Calculated properties

According to CCSD(T)//ωB97X-D3(BJ), the gas-phase protolysis W(OH)Cl5 + H2O → W(OH)2Cl4 + HCl (remark: the same calculation in ωB97M-V missed its lab check on activation energies; its basis overbinds saddles with such heavy atoms, so the barrier is probably too low) has an enthalpy of the singlet transition state relative to the separated reactants at 298 K of 63.0 kJ/mol. According to CCSD(T)//ωB97X-D3(BJ), gas-phase ligand exchange between Al(CH3)2Cl and SiH(CH3)3 to form AlH(CH3)Cl and Si(CH3)4 (remark: not checked against measurements) has an enthalpy of the singlet transition state relative to the separated reactants at 298 K of 96.4 kJ/mol. According to r²SCAN-D4//ωB97X-D3(BJ), gas-phase ligand exchange between GaF3 and SiH2I2 to form GaF2I and SiH2FI (remark: not checked against measurements) has an enthalpy of the singlet transition state relative to the separated reactants at 298 K of -48.9 kJ/mol. According to CCSD(T)//ωB97X-D3(BJ) (ωB97X-V for some structures), the protonolysis reaction WH(O)F3(g) + H2(g) → WH2(O)F2(g) + HF(g) (remark: the same calculation in ωB97M-V missed its lab check on activation energies; its basis overbinds saddles with such heavy atoms, so the barrier is probably too low) has an enthalpy of the singlet transition state relative to the separated reactants at 298 K of 150.6 kJ/mol.